Ag2 Ca2 Ge2 La1, film, in (112̄0) orientation,, slab thickness of about 11 Å, indexed in the ordered cell, Ag atoms nearest the surface replaced with Cu
functional: hybrid DFT (HSE06)
calculated E_gap: 0.0 eV